Crystal  Symmetry  Theory  Surface energy [J/m²]
Ra$_{9}$Pd$_{6}$O$_{2}$(01-12) surface  No. 148  r²SCAN  0.48